First-principles data

Cu in place of one Si atom 3.3 Å below the Ni/Si-terminated NiSi(010) surface, axes b < a < c
functional: rev-vdW-DF2
remark: this method missed its lab check on pure metals
Cu-for-Si substitution energy vs. solid copper and silicon: 1.17 eV
energy of segregation from the corresponding site 5.0 Å deep to this site (negative if favorable): -0.08 eV

one Ga atom filling a single Ru vacancy 2.1 Å beneath the Al/Ru-terminated (110) facet of RuAl
functional: RPBE on rescaled rev-vdW-DF2 geometries
remark: the same calculation in rev-vdW-DF2 missed its lab check on pure metals
E$_{subst}$ for Ga replacing Ru, with μ(Ga) = E(GaH$_3$, gas) − (3/2)E(H$_2$, gas) and μ(Ru) = E(solid Ru) per atom: -0.94 eV
energy of segregation from the corresponding site 4.2 Å deep to this site (negative if favorable): -0.38 eV

Cl_Ti defect at a depth of 2.8 Å in Si/Ti-terminated C54-TiSi$_2$(131), axes a < b < c, Cl relaxes off the site
functional: BEEF-vdW on rescaled rev-vdW-DF2 geometries
remark: the same calculation in rev-vdW-DF2 missed its lab check on pure metals; metastable, as a structure with a displaced host atom lies over 1 eV lower
substitutional formation energy E$_f$ (μ_Cl from gaseous HCl minus 1/2 H$_2$, μ_Ti from bulk solid Ti): 5.25 eV

Sb in place of one Cu atom 3.5 Å below the Al-terminated θ-CuAl2(001) surface
functional: r²SCAN+rVV10 on rescaled rev-vdW-DF2 geometries
remark: the same calculation in rev-vdW-DF2 missed its lab check on pure metals
E$_{subst}$ for Sb replacing Cu, with μ(Sb) = E(SbH$_3$, gas) − (3/2)E(H$_2$, gas) and μ(Cu) = E(solid Cu) per atom: 1.33 eV

single fluorine atom substituted into the rhodium lattice 4.0 Å beneath the (110) face
functional: BEEF-vdW on rescaled rev-vdW-DF2 geometries
remark: the same calculation in rev-vdW-DF2 missed its lab check on pure metals
substitutional formation energy E$_f$ (μ_F from gaseous HF minus 1/2 H$_2$, μ_Rh from bulk solid Rh): 3.41 eV
energy of segregation from the corresponding site 5.2 Å deep to this site (negative if favorable): 0.02 eV

Cl in place of one Mo atom 2.3 Å below the Mo/Si-terminated tetragonal MoSi2(110) surface, Cl relaxes off the site
functional: r²SCAN+rVV10 on rescaled rev-vdW-DF2 geometries
remark: the same calculation in rev-vdW-DF2 missed its lab check on pure metals; a host atom moved far off its site; metastable, as a structure with a displaced host atom lies over 1 eV lower
substitutional formation energy E$_f$ (μ_Cl from gaseous HCl minus 1/2 H$_2$, μ_Mo from bulk solid Mo): 7.07 eV
energy of segregation from the corresponding site 4.6 Å deep to this site (negative if favorable): -0.47 eV

Br in place of one Si atom 2.6 Å below the Si-terminated MnP-type RhSi(011) surface, axes b < a < c
functional: RPBE on rescaled rev-vdW-DF2 geometries
remark: the same calculation in rev-vdW-DF2 missed its lab check on pure metals
substitutional formation energy E$_f$ (μ_Br from gaseous HBr minus 1/2 H$_2$, μ_Si from bulk solid Si): 4.39 eV

single silicon atom substituted into the tungsten lattice 1.5 Å beneath the (100) face
functional: r²SCAN+rVV10 on rescaled rev-vdW-DF2 geometries
remark: the same calculation in rev-vdW-DF2 missed its lab check on pure metals
Si-for-W substitution energy vs. solid silicon and tungsten: 0.48 eV
energy of segregation from the corresponding site 4.6 Å deep to this site (negative if favorable): -0.43 eV

single Ru_Mo defect on a site 0.7 Å under the stepped (321) surface of Mo
functional: BEEF-vdW on rescaled rev-vdW-DF2 geometries
remark: the same calculation in rev-vdW-DF2 missed its lab check on pure metals
Ru-for-Mo substitution energy vs. solid ruthenium and molybdenum: -0.02 eV
energy of segregation from the corresponding site 4.0 Å deep to this site (negative if favorable): -0.52 eV

one In atom filling a single Si vacancy 4.4 Å beneath the Co/Si-terminated (100) facet of CoSi
functional: r²SCAN+rVV10 on rescaled rev-vdW-DF2 geometries
remark: the same calculation in rev-vdW-DF2 missed its lab check on pure metals; the slab may have a lower magnetic state; the clean slab may be magnetic
E$_{subst}$ for In replacing Si, with μ(In) = E(InH$_3$, gas) − (3/2)E(H$_2$, gas) and μ(Si) = E(solid Si) per atom: 0.76 eV

substitutional F on one Si site 6.1 Å below the Si-terminated CoSi$_2$(111) surface
functional: BEEF-vdW on rescaled rev-vdW-DF2 geometries
remark: the same calculation in rev-vdW-DF2 missed its lab check on pure metals; the thin clean slab is slightly more stable with its upper planes slid
substitutional formation energy E$_f$ (μ_F from gaseous HF minus 1/2 H$_2$, μ_Si from bulk solid Si): 2.78 eV

Cu substituting for one Sc atom in the outermost atomic layer of Sc-terminated ScSi(010), axes c < a < b
functional: RPBE on rescaled rev-vdW-DF2 geometries
remark: the same calculation in rev-vdW-DF2 missed its lab check on pure metals
Cu-for-Sc substitution energy vs. solid copper and scandium: 1.67 eV

one W atom filling a single Ti vacancy 3.8 Å beneath the Si/Ti-terminated (0001) facet of Ti$_5$Si$_3$
functional: r²SCAN+rVV10 on rescaled rev-vdW-DF2 geometries
remark: the same calculation in rev-vdW-DF2 missed its lab check on pure metals; the slab may have a lower magnetic state; not fully relaxed
W-for-Ti substitution energy vs. solid tungsten and titanium: 0.58 eV

In in place of one Ru atom 4.2 Å below the Ru(0001) surface
functional: RPBE on rescaled rev-vdW-DF2 geometries
remark: the same calculation in rev-vdW-DF2 missed its lab check on pure metals
E$_{subst}$ for In replacing Ru, with μ(In) = E(InH$_3$, gas) − (3/2)E(H$_2$, gas) and μ(Ru) = E(solid Ru) per atom: -0.60 eV

single Br-for-Al substitution 4.1 Å under the mixed Al–Co termination of CoAl(110)
functional: BEEF-vdW on rescaled rev-vdW-DF2 geometries
remark: the same calculation in rev-vdW-DF2 missed its lab check on pure metals
substitutional formation energy E$_f$ (μ_Br from gaseous HBr minus 1/2 H$_2$, μ_Al from bulk solid Al): 5.75 eV

Cl in place of one Sc atom 0.2 Å below the Al/Sc-terminated Al3Sc(111) surface, Cl relaxes off the site
functional: rev-vdW-DF2
remark: this method missed its lab check on pure metals
substitutional formation energy E$_f$ (μ_Cl from gaseous HCl minus 1/2 H$_2$, μ_Sc from bulk solid Sc): 0.70 eV
energy of segregation from the corresponding site 4.9 Å deep to this site (negative if favorable): -3.30 eV

single chlorine atom substituted into the copper lattice 4.1 Å beneath the (111) face
functional: rev-vdW-DF2
remark: this method missed its lab check on pure metals
substitutional formation energy E$_f$ (μ_Cl from gaseous HCl minus 1/2 H$_2$, μ_Cu from bulk solid Cu): 2.18 eV

substitutional Pt on one Si site 4.1 Å below the Si-terminated NbSi$_2$(10$\bar{1}$2) surface
functional: rev-vdW-DF2
remark: this method missed its lab check on pure metals
Pt-for-Si substitution energy vs. solid platinum and silicon: 1.10 eV